Simulation summary

TiTa2Pt [Ama2] by DFT (r2SCAN) -> near-Fermi-level density of states (DOS, window half-width ≈ 0.2 eV) 0.476 states/eV per atom
YRh2PtB (yttrium rhodium platinum boride) [P4/mmm] by DFT (PBEsol) -> near-Fermi-level density of states (DOS, window half-width ≈ 0.2 eV) 0.057 states/eV per atom, VRH shear modulus G 84.93 GPa, Young's modulus E in the Hill approximation 223.6 GPa, C11 344.4 GPa, C12 137.8 GPa, C13 118.8 GPa
Pd3Cu intermetallic [I4/mmm] by DFT (r2SCAN) -> near-Fermi-level density of states (DOS, window half-width ≈ 0.2 eV) 1.274 states/eV per atom, average Fermi velocity 2.566 10⁵ m/s
V4TaCN4 [P3m1] by rSCAN -> near-Fermi-level density of states (DOS, window half-width ≈ 0.2 eV) 0.402 states/eV per atom
Zr3MoSi2 [Cmmm] by r²SCAN+SOC -> near-Fermi-level density of states (DOS, window half-width ≈ 0.2 eV) 0.666 states/eV per atom
IrAg7 intermetallic [Fm-3m] by BEEF-vdW -> near-Fermi-level density of states (DOS, window half-width ≈ 0.2 eV) 0.380 states/eV per atom
Rh4Ni intermetallic [I4/m], at 2.5 GPa by hybrid DFT (HSE06) -> near-Fermi-level density of states (DOS, window half-width ≈ 0.2 eV) 0.992 states/eV per atom
Ag2In [Cmcm], +1.5% biaxial strain in the (001) plane by DFT (r2SCAN) -> near-Fermi-level density of states (DOS, window half-width ≈ 0.2 eV) 0.259 states/eV per atom, average in-plane normal stress (+ tensile, − compressive) 1.669 GPa
Ni4MgSb (nickel magnesium antimonide) [C2/m], on the lattice of Ni4ZnSb by optB86b-vdW -> near-Fermi-level density of states (DOS, window half-width ≈ 0.2 eV) 0.646 states/eV per atom
Zn3PbS2Te2 [R3m] by v2-sregTM -> near-Fermi-level density of states (DOS, window half-width ≈ 0.2 eV) 0.219 states/eV per atom
SrCuIn2Ge (strontium copper indium germanide) [I4mm] by hybrid DFT (HSE06) -> near-Fermi-level density of states (DOS, window half-width ≈ 0.2 eV) 0.194 states/eV per atom, VRH shear modulus G 34.61 GPa, Young's modulus E in the Hill approximation 85.74 GPa, C11 89.30 GPa, C12 39.31 GPa, C13 30.88 GPa
Hf2CuNi3Al2 intermetallic [P-4m2] by r²SCAN+rVV10 -> near-Fermi-level density of states (DOS, window half-width ≈ 0.2 eV) 0.582 states/eV per atom